First-principles data

- BeZn4S5 in R3m, (11-20) surface, 7.4 Å film: HSE06 calculated minimum direct band gap 3.857 eV
- tetragonal CoNi2CuAl4 in P4mm, #99, Al_Co^{0}, 32-atom cell: PBEsol electronic density of states near the Fermi level (within about 0.4 eV) 0.363 states/eV per atom, spin polarization near EF -1.46 %, cell spin magnetic moment 0.607 μ_B, maximum site-projected spin moment 0.336 μ_B
- orthorhombic YPt2Ge in Pnma, #62, (001) surface, 8.3 Å film: r2SCAN (remark: doubtful) electronic density of states near the Fermi level (within about 0.2 eV) 0.375 states/eV per atom
- AlB2-type VB2 in P6/mmm, #191, W_V, 25% W: r2SCAN unit-cell parameter a 3.013 Å, c lattice constant 3.070 Å, average of the 12 shortest interatomic distances from the doping site 2.332 Å, relative change in volume per atom 3.475 %
- SrPdIn in P-6m2: r2SCAN unit-cell parameter a 4.638 Å, c lattice constant 4.421 Å
- rhombohedral Zr2Al2Si2C5 in R-3m, #166: LDA (remark: doubtful: it includes the strain energy of another functional's geometry) formation energy per atom -0.3 eV per atom
- La2SeSTe4 in Amm2, sheet, 2 layers: HSE06+D3(BJ) electronic density of states near the Fermi level (within about 0.2 eV) 0.144 states/eV per atom
- triclinic BiTeO4 in P1, #1, Pb_Bi (site 3 of 3), 1 in 8: LDA (remark: doubtful: it includes the strain energy of another functional's geometry) substitutional energy 1.3 eV
- SrAu2SiSe4 in I222, (010) surface, 15.4 Å film: PBEsol EA 4.1 eV
- tetragonal Cs2TlCl5 in I4mm, #107, V_Cs^{0}, 32-atom cell: r2SCAN+rVV10 cell spin magnetic moment 1 μ_B, maximum site-projected spin moment 0.062 μ_B
- tetragonal Co2ZnAl3 in P4/mmm, #123, (101) surface, 5.5 Å film: LDA (remark: doubtful) work function φ 4.3 eV
- MnS2O6F2 in P-3, neutral S vacancy, 33-atom cell: DD-r2SCANH (remark: doubtful) calculated largest eigenvalue gap in the neighborhood of the Fermi level 5.764 eV, calculated gap between the highest occupied and lowest unoccupied levels 5.764 eV, cell spin magnetic moment 9 μ_B, maximum site-projected spin moment 3.956 μ_B